DFT results

hydroxylated (-111) surface of monoclinic ZrO2 with 4.5 bridging OH groups per nm², surface Zr atom (bonded to 6 O, and to I of the adsorbate; 1.8 Å below the adsorbate-free surface's top heavy atom; one of 2 alike) beside reacted SiH2I2 (split into SiH2 (on O and Zr), I (on Zr) and I (with no bond to the surface)), coverage 0.75 per nm²
functional: HSE06 ΔSCF on r2SCAN+rVV10 geometries
remark: its lab check passed, but had no case like this; its calibration, in a metal, may not carry over; other products may be lower; less sure for a transition metal in a compound
Zr 3d5/2 XPS binding energy referred to the vacuum level of the surface before adsorption and calibrated to a single measured peak: 186.31 eV

Cu(111) (clean surface), Zr atom (bonded to 4 Br, and to 3 Cu of the surface) of intact adsorbed ZrBr4, coverage 1.14 per nm²
functional: RPBE ΔSCF on r2SCAN+rVV10 geometries
remark: its lab check passed, but had no case like this; its calibration, in a metal, may not carry over; less sure for a transition metal in a compound
Zr 3d5/2 XPS peak position on a Fermi-referenced binding-energy scale calibrated with one measured line: 180.29 eV

alpha-quartz SiO2(0001) bearing 9.7 geminal silanol groups per square nanometer, Zr atom (in C12H33N4Zr; bonded to 4 N, and to O of the surface) of reacted Zr(NEtMe)4 (turned into C12H33N4Zr (with H from the slab, on O)), coverage 0.70 per nm²
functional: r2SCAN ΔSCF on r2SCAN+rVV10 geometries
remark: its lab check passed, but had no case like this; its calibration, in a metal, may not carry over; other products may be lower; less sure for a transition metal in a compound
Zr 3d5/2 XPS binding energy referred to the vacuum level of the surface before adsorption and calibrated to a single measured peak: 185.71 eV

hydroxylated monoclinic HfO2(-111), with 2.3 terminal OH and 2.3 bridging OH per nm², Zr atom (in C6H18N3Zr; bonded to 3 N, and to 2 O of the surface) of the adsorbed product of the step O-H* + Zr(NMe2)4 → O-Zr(NMe2)3* + HNMe2, coverage 0.76 per nm²
functional: r2SCAN ΔSCF on r2SCAN+rVV10 geometries
remark: its lab check passed, but had no case like this; its calibration, in a metal, may not carry over; the product may have lower forms; less sure for a transition metal in a compound
Zr 3d5/2 XPS binding energy referred to the vacuum level of the surface before adsorption and calibrated to a single measured peak: 185.75 eV

Ir(111) (clean surface), Zr atom (bonded to 3 N and 5 C) of intact adsorbed ZrCp(NMe2)3, coverage 0.98 per nm²
functional: r2SCAN ΔSCF on r2SCAN+rVV10 geometries
remark: its lab check passed, but had no case like this; its calibration, in a metal, may not carry over; at best metastable, as a reacted form is lower; less sure for a transition metal in a compound
Zr 3d5/2 XPS peak position on a Fermi-referenced binding-energy scale calibrated with one measured line: 180.66 eV

clean TiN(100), Zr atom (bonded to 4 Cl, and to N of the surface) of intact adsorbed ZrCl4, coverage 0.86 per nm²
functional: PBEsol ΔSCF on r2SCAN+rVV10 geometries
remark: its lab check passed, but had no case like this; its calibration, in a metal, may not carry over; less sure for a transition metal in a compound
Zr 3d5/2 XPS peak position on a Fermi-referenced binding-energy scale calibrated with one measured line: 180.28 eV

(2×1)-reconstructed Si(100) surface with one Si–OH and one Si–H per dimer, all Si–OH on the same side of the row, Zr atom (bonded to 4 N, and to O of the surface) of intact adsorbed Zr(NMe2)4, coverage 0.85 per nm²
functional: PBEsol ΔSCF on r2SCAN+rVV10 geometries
remark: its lab check passed, but had no case like this; its calibration, in a metal, may not carry over; at best metastable, as a reacted form is lower; less sure for a transition metal in a compound
Zr 3d5/2 XPS binding energy referred to the vacuum level of the surface before adsorption and calibrated to a single measured peak: 184.42 eV

hydroxylated α-Al2O3 (0001) facet with bridge-bonded OH at a surface concentration of 15.3/nm², Zr atom (bonded to 4 Br, and to 3 O of the surface) of intact adsorbed ZrBr4, coverage 0.73 per nm²
functional: r2SCAN ΔSCF on r2SCAN+rVV10 geometries
remark: its lab check passed, but had no case like this; its calibration, in a metal, may not carry over; less sure for a transition metal in a compound
Zr 3d5/2 XPS binding energy referred to the vacuum level of the surface before adsorption and calibrated to a single measured peak: 186.34 eV